DFT results

- amorphous Ga-Zn oxide (Ga:Zn = 1:5), Zn atom (bonded to 4 O; 3.37 Å from the defect) at an O vacancy holding one H (charge -1; as H on metal; the missing O was bonded to 4 Zn; nearest metals Zn at 1.6 Å, Zn at 1.8 Å, Zn at 1.8 Å, Zn at 2.5 Å and Zn at 3.4 Å): HSE06 on r2SCAN geometries (remark: such values missed their lab check; a learned potential made the glass; metals trap two of the electrons, and in HSE06 such forms are almost never as stable as charge +1) QCC C_Q for Zn-67 29.3 MHz